First-principles data

r²SCAN ΔSCF on r²SCAN+rVV10 geometries predicts that a Cl atom (bonded to Si; accepting 2 H bonds from O; one of 2 alike) of intact adsorbed SiCl4 on AlN(0001), with OH on three in four of the top Al atoms and H2O on the rest (coverage 1.00 per nm²) (remark: not checked against measurements; the slab has an unscreened polarization field; the surface is metastable, as it has a lower form; partly dissociated, with a bond stretched by over 18%; a bond of the surface opens) has a Cl 2p3/2 core-level shift (CLS) from the line of Cl bound to Si in gas-phase SiCl4 of -3.40 eV, a Cl 2p3/2 binding-energy shift excluding final-state relaxation, relative to Cl bound to Si in gaseous SiCl4 of -2.00 eV and a final-state component ΔE_final of the Cl 2p3/2 shift from Cl bonded to Si in SiCl4 gas of -1.40 eV.
r²SCAN ΔSCF on r²SCAN+rVV10 geometries predicts that a Cl atom (bonded to P) of intact adsorbed PCl3 on bare (010) surface of NiSi (space group Pnma, b < a and b < c) (coverage 0.89 per nm²) (remark: not checked against measurements; the thin slab distorts; the surface is metastable, as it has a lower form; at best metastable, as a reacted form is lower) has a BE(Cl 2p3/2) + Φ(adsorbate-free surface) − BE(Cl 2p3/2, Cl bonded to P in PCl3 gas) of -3.01 eV, a Cl 2p3/2 BE shift, initial-state part (adsorbate-free surface WF added, reference: Cl bonded to P in gas-phase PCl3) of -0.42 eV and a Cl 2p3/2 BE shift due to final-state effects, referenced to Cl bound to P in PCl3 vapor (WF of the adsorbate-free surface added to the BE) of -2.59 eV.
HSE06 ΔSCF on r²SCAN+rVV10 geometries gives a Cl atom (bonded to Si; one of 2 alike) of intact adsorbed SiCl4 on bare monoclinic HfO2(001) (coverage 0.95 per nm²) (remark: not checked against measurements; the surface is metastable, as it has a lower form; at best metastable, as a reacted form is lower) a Cl 2p3/2 core-level shift (CLS) from the line of Cl bound to Si in gas-phase SiCl4 of -3.52 eV.
HSE06 ΔSCF on r²SCAN+rVV10 geometries gives a Cl atom (bonded to Zr of the surface; accepting an H bond from O) of reacted SiMe3Cl (split into C3H9Si (on O) and Cl (on Zr)) on OH-terminated m-ZrO2(001) (7.5 bridging OH nm⁻²) (coverage 0.93 per nm²) (remark: not checked against measurements; other products may be lower) a Cl 2p3/2 binding energy shift relative to Cl bonded to Si in gas-phase trimethylchlorosilane of -2.66 eV.
HSE06 ΔSCF on r²SCAN+rVV10 geometries predicts that a Cl atom (bonded to Si, and to Ga of the surface) of intact adsorbed SiMe3Cl on clean (10-10) surface of GaN (coverage 1.01 per nm²) (remark: not checked against measurements; at best metastable, as a reacted form is lower) has a Cl 2p3/2 binding energy shift relative to Cl bonded to Si in gas-phase trimethylchlorosilane of 0.09 eV.
HSE06 ΔSCF on r²SCAN+rVV10 geometries predicts that a Cl atom (bonded to Ta; Cl-Ta 2.33 Å; one of 3 alike) of intact adsorbed TaCl5 on p(2×2) asymmetric-dimer reconstruction of clean Ge(100) (coverage 0.78 per nm²) (remark: not checked against measurements; less sure, as electrons probably drifted into a level that the hole pulls down) has a Cl 2p3/2 binding energy shift with respect to the mean Cl bonded to Ta in the free TaCl5 molecule (5 atoms) of -2.19 eV.
PBEsol ΔSCF on r²SCAN+rVV10 geometries gives a Cl atom (in C2H6ClSi; bonded to Si) of reacted SiMe3Cl (split into C2H6ClSi (on C) and CH3 (on C)) on clean diamond(100) in the symmetric-dimer (2×1) structure (coverage 0.99 per nm²) (remark: not checked against measurements; other products may be lower) a Cl 2p3/2 binding energy shift relative to Cl bonded to Si in gas-phase trimethylchlorosilane of -0.53 eV.
r²SCAN ΔSCF on r²SCAN+rVV10 geometries gives a Cl atom (bonded to Ta; Cl-Ta 2.23 Å) of intact adsorbed TaCl5 on F/Si(100)-(2×1) (1 ML, one F per dimer atom) (coverage 0.85 per nm²) (remark: not checked against measurements; less sure, as electrons probably drifted into a level that the hole pulls down) a Cl 2p3/2 binding energy shift with respect to the mean Cl bonded to Ta in the free TaCl5 molecule (5 atoms) of -0.26 eV and a screening contribution to the Cl 2p3/2 CLS with respect to Cl bonded to Ta in TaCl5(g), averaged over 5 such reference atoms of -1.29 eV.